| formula | space group | case | method | remark | surface energy per unit area [J m⁻²] |
|---|---|---|---|---|---|
| IrBe4Al | F-43m | (111) surface | DFT (r2SCAN) | may be polar | 2.32 |